Computed values

crystal; space group; case; theory; remark; result
OH/NH-terminated β-Si3N4(0001) with 6.0 OH nm⁻² and 6.0 NH nm⁻²; -; "N atom (in C10H31N5Ta, which has no bond to the surface; bonded to 2 C and Ta; one of 4 alike) of reacted Ta(NMe2)5 (turned into C10H31N5Ta (with H from the slab, with no bond to the surface)), 0.67 nm⁻² coverage"; PBEsol ΔSCF on r2SCAN+rVV10 geometries; "its lab check passed, but had no case like this; the surface is metastable, as it has a lower form; other products may be lower"; "N 1s binding energy (referenced to the vacuum level of the adsorbate-free surface, calibrated to one measured line) 404.58 eV; N 1s chemical shift referenced to the substrate's own N 1s line 1.67 eV"
In(OH)2(H2O)-AsH2 + Br2 reaction in water (In–As bond oxidation, cluster model of InAs); -; microsolvated by 3 additional H2O, c(etchant) = 1 mol/L, oxidation in multiple steps; PBE0-D3(BJ)/SMD//B3LYP-D4; "this method missed its lab check; the change with temperature is unreliable; rough, as its top isn't a saddle; the metal has fewer neighbors than in many solids, so may react far more easily than its film; the metal may hold too few waters; ωB97M-V's barriers on metals are below measured ones"; log10(k_Eyring/s⁻¹) per bond at 80 °C with 1 mol/L etchant 10.5
bixbyite In2O3; Ia-3; Al on In's site next to Al on In's site, charge +1, spin 1/2, on the In site with 6 O at a mean 2.18 Å and the In site with 6 O at a mean 2.19 Å, about C1 symmetry; DD-PBE0 on HSE06 geometries; -; "summed spin population Σρ(Al) -0.01 electrons; summed spin population Σρ(In) -0.01 electrons; summed spin population Σρ(O) 1.03 electrons"
non-crystalline In-Zn oxide of metal composition In:Zn = 1:1; -; "In atom (bonded to 6 O; 2.72 Å from the defect) at interstitial H (charge -1; as a hydroxyl; nearest metals In at 2.6 Å, In at 2.7 Å, In at 3.2 Å, In at 3.2 Å and In at 3.4 Å)"; r²SCAN; "such values missed their lab check, which had only other elements; a learned potential made the glass; it may ionize in a larger cell; metals trap two of the electrons, and in HSE06 such forms are almost never as stable as charge +1"; "¹¹⁵In quadrupole coupling C_Q (eQV_zz/h) -176 MHz; quadrupolar asymmetry parameter ηQ 0.84"